Calculated properties

DFT-r2SCAN gives an O atom (bonded to 3 In and 1 Zn; 3.32 Å from the defect) at an O vacancy holding two H (charge 0; as two H on metals; the missing O was bonded to 2 In and 2 Ga; nearest metals Ga at 1.8 Å, In at 2.1 Å, Ga at 2.4 Å, In at 2.5 Å and In at 3.6 Å) in amorphous InGaZnO$_{4}$ generated with a cooling rate of 270 K/ps (remark: such values missed their lab check; a learned potential made the glass) a quadrupole coupling C_Q of ¹⁷O of 1.81 MHz and a field-gradient asymmetry η of 0.87.
PBEsol ΔSCF on r²SCAN+rVV10 geometries predicts that an N atom (in C7H13HfN2; bonded to 2 H and Hf; accepting an H bond from O) of the adsorbed product of the step O-Hf(C5H5)(NMe2)2* + NH3 → O-Hf(C5H5)(NH2)(NMe2)* + HNMe2 (earlier: HfCp(NMe2)3 binds at O-H and loses NMe2 as HNMe2) on α-cristobalite SiO2(101) with 4.9 single silanols per nm² (coverage 0.61 per nm²) (remark: its lab check passed, but had no case like this; the product may have lower forms) has a core-level N 1s binding energy (from the vacuum level of the adsorbate-free surface, calibrated to one measured line) of 403.85 eV.